DFT results

Calculations on a freestanding 1.89-nm-thick (111)-oriented thin film of scandium trialuminide (space group Pm3̄m) (8 atomic planes, ordered array of 3.5 F adatoms per nm² on the upper surface) with r²SCAN (remark: this method missed its lab check on elements' work functions) yield a (Φ_top + Φ_bottom)/2 of 4.38 eV.
Calculations on a pseudomorphic Pd film on the bare TiC(100) surface (overlayer coverage Θ = 1 monolayer) with r2SCAN+rVV10 yield a Φ of 3.55 eV, a closest film–substrate contact to C, first film layer of 1.99 angstrom, a Bader charge per atom in the first layer of -0.20 e, a magnitude of the Hirshfeld spin moment per top-layer atom of 0.00 μ_B and a d-band center of the top layer relative to the Fermi level of -2.27 eV.
With rev-vdW-DF2//r2SCAN+rVV10, we obtain for the clean RuAl(110) surface after uptake of 12.0 I atoms/nm² (lateral cell area of 1.00 nm²) (remark: a rebuilt layer, which a real surface needn't reach; r2SCAN+rVV10 missed its lab check on level shifts; r2SCAN+rVV10's magnetism here may be an artefact) a Φ of 5.56 eV and a ΔΦ relative to the unmodified surface of 0.63 eV.
Calculations on I/Cu(111) with 13.7 I atoms nm⁻² adsorbed on the originally clean surface (lateral cell area of 0.66 nm²) with rev-vdW-DF2//r2SCAN+rVV10 (remark: a rebuilt layer, which a real surface needn't reach; r2SCAN+rVV10 missed its lab check on level shifts; r2SCAN+rVV10's magnetism here may be an artefact) yield a Φ of 5.86 eV and a ΔΦ relative to the unmodified surface of 0.80 eV.
Calculations on the clean NiAl(110) surface after uptake of 26.0 F atoms/nm² (lateral cell area of 0.92 nm²) with rev-vdW-DF2//r2SCAN+rVV10 (remark: a rebuilt layer, which a real surface needn't reach; r2SCAN+rVV10 missed its lab check on level shifts) yield a Φ of 6.16 eV and a ΔΦ relative to the unmodified surface of 1.27 eV.
Calculations on AlCl-covered Al/Rh-terminated RhAl(110) (simulation cell of 1.01 nm² in the surface plane) with rev-vdW-DF2 yield a work function at a coverage of 7.9 per nm² of 4.87 eV, an adsorbate Bader charge, averaged over the adlayer, at 7.9 adsorbates/nm² of 0.99 e and a work function at a coverage of 8.9 per nm² of 4.80 eV.
Calculations on NbSi₂(101̄2)-Si surface carrying an atomic O adlayer (simulation cell of 1.53 nm² in the surface plane) with rev-vdW-DF2 (remark: the surface itself rearranges; may be far too high, as forms that rebuild the surface were set aside) yield a work function at a coverage of 18.2 per nm² of 5.67 eV, an adsorbate Bader charge, averaged over the adlayer, at 18.2 adsorbates/nm² of -1.53 e, a work function at a coverage of 20.9 per nm² of 5.65 eV and an adsorbate Bader charge, averaged over the adlayer, at 20.9 adsorbates/nm² of -1.52 e.
Calculations on pseudomorphic Ag on monolayer WS2 (2 monolayers) with r2SCAN+rVV10 yield a Φ of 4.60 eV, a closest film–substrate contact to S, first film layer of 2.63 angstrom, a Bader charge per atom in the first layer of 0.08 e, a magnitude of the Hirshfeld spin moment per top-layer atom of 0.00 μ_B and a d-band center of the top layer relative to the Fermi level of -4.16 eV.
Calculations on a CHC adlayer on the Al-terminated γ-TiAl(110) surface (simulation cell of 1.37 nm² in the surface plane) with rev-vdW-DF2 yield a work function at a coverage of 5.8 per nm² of 3.76 eV, an adsorbate Bader charge, averaged over the adlayer, at 5.8 adsorbates/nm² of -2.66 e and a work function at a coverage of 7.3 per nm² of 3.50 eV.
With r2SCAN+rVV10, we obtain for a full inhibitor layer of acetic acid (bound by AcOH + OH* → C2H3O2* + H2O) on amorphous RuO₂ film on Ru(0001) bearing 3.8 OH/nm² (model of the native oxide on Ru) (grafting density 3.8 molecules/nm², 1.57 nm² simulation cell) (remark: one patch of a glass that a learned potential made; sensitive to the site) a Φ of 4.45 eV.
Calculations on a full inhibitor layer of trichloro(propyl)silane (bound by Si(nPr)Cl3 → SiC3H7* + 3 Cl*) on bare Mo(110) (1.54 nm² cell, 2.0 molecules per nm²) with r2SCAN+rVV10 (remark: the first product reacted further) yield a Φ of 3.98 eV.
Calculations on a freestanding 1.12-nm-thick (101̄0)-oriented thin film of molybdenum monophosphide (space group P6̄m2) (thickness: 8 atomic layers, surfaces: nonequivalent, top termination: P) with PBEsol on rescaled r2SCAN geometries (remark: this method missed its lab check on elements' work functions) yield a (Φ_top + Φ_bottom)/2 of 4.86 eV.
Calculations on Y adatom on substrate-free graphene with a V2 (divacancy) defect (as-landed position, N_sheet = 70 with PBC) with r2SCAN+rVV10 yield a φ on the metal-atom side of 3.45 eV.
Calculations on an adlayer of CH3O on Al/Co-terminated CoAl(110) (0.91 nm² cell) with rev-vdW-DF2 (remark: the surface itself rearranges; at best metastable in rev-vdW-DF2) yield a work function at a coverage of 13.2 per nm² of 3.11 eV and an adsorbate Bader charge, averaged over the adlayer, at 13.2 adsorbates/nm² of -0.83 e.
Calculations on pseudomorphic Re on Ti(0001) (1 monolayer) with r2SCAN+rVV10 (remark: the slab's magnetism may be an artefact) yield a Φ of 4.79 eV, a closest film–substrate contact to Ti, first film layer of 2.42 angstrom, a magnitude of the Hirshfeld spin moment per top-layer atom of 0.00 μ_B and a d-band center of the top layer relative to the Fermi level of -0.29 eV.
Calculations on an adlayer of atomic Si on Mo/Si-terminated tetragonal MoSi2(110) (simulation cell of 1.25 nm² in the surface plane) with rev-vdW-DF2 yield a work function at a coverage of 13.6 per nm² of 4.53 eV and an adsorbate Bader charge, averaged over the adlayer, at 13.6 adsorbates/nm² of -0.03 e.